Computed values

optB86b-vdW run on GaAl5 (space group P-3m1), neutral Ga-on-Al antisite (site 1 of 3), 24-atom cell finished: density of states within about 0.4 eV of the Fermi energy = 0.407 states/eV per atom
r²SCAN+rVV10 run on antiperovskite Cr3GaN finished: density of states within about 0.4 eV of the Fermi energy = 0.938 states/eV per atom
hybrid DFT (HSE06) run on GaAlPAs (space group P3m1), (11-20) facet, 5.9 Å film finished: calculated energy gap = 1.61 eV
hybrid DFT (HSE06) run on WMo2Se6, neutral Mo-on-Se antisite (next to 2 Mo and 1 W) in a sheet, 27-atom cell finished: calculated HOMO-LUMO gap = 1.306 eV, total spin moment ms of the cell = 2 μ_B, maximum spin magnetic moment on a single atom = 1.992 μ_B
r²SCAN+SOC run on SrNi2Si2N (space group I4/mmm), substitutional barium on the strontium site, 1 in 5 finished: density of states within about 0.4 eV of the Fermi energy = 0.356 states/eV per atom
HSE06+D3(BJ) run on UO2Br (space group Cmcm), sheet, 1 layer finished: magnetization M = 0.25 μB/atom
EAM (force field) run on Co4PtNi8 (space group C2/m), (100) surface, 3.9 Å film finished: surface energy per unit area = 2.32 J/m^2
PBEsol+SOC run on IrRh5Pt4 (space group P4/mmm), Ag substituting for Rh (site 2 of 3), 20% Ag finished: density of states within about 0.4 eV of the Fermi energy = 1.266 states/eV per atom
MACE-MPA-0 (machine-learned potential) run on intermetallic PdNi2Sn4 (space group R-3m), (0001) facet, 8.9 Å film finished: surface energy per unit area = 0.73 J/m^2
DFT-LDA run on kesterite-type CZTS, substitutional carbon on the sulfur site, 1 in 16 finished: total spin moment ms of the cell = 0.000 μ_B, maximum spin magnetic moment on a single atom = 0.000 μ_B
HISS run on Ca4Al3GaAs4O4 (space group Cm) finished: calculated energy gap = 2.81 eV
DFT (PBEsol) run on CoAg2Cu3 (space group P-3m1), (11-20) surface, 8.0 Å film finished: magnetization M = 0.27 μB/atom
DFT (r2SCAN) run on intermetallic Co2NiGa3 (space group P-3m1), (10-10) facet, 7.0 Å film (remark: doubtful) finished: WF = 4.62 eV
DFT (PBEsol) run on intermetallic Pd6NiAl2 (space group Fmmm) finished: wavenumber of the lowest-lying optical phonon at the Brillouin zone centre (negative if imaginary) = 102.5 cm-1
PET-OMat-S (machine-learned potential) run on ilmenite-type calcium stannate, substitutional rhenium on the tin site, 1 in 8 finished: energy of substitution = 1.84 eV
r²SCAN+rVV10 run on β-Li3TaO4 (space group C2/c) (remark: doubtful: it includes the strain energy of another functional's geometry) finished: E_form = -2.75 eV/atom